{"compound": "NbMoRuCo", "space_group": "F-43m, cubic", "method": "PBEsol+SOC", "magnetization M [μ_B/atom]": 0.13}